Compound; Symmetry; Functional; Volume per atom [Å^3/atom]
Ni3CaSi2; P6/mmm, #191; SevenNet-l3i5 (machine-learned potential); 14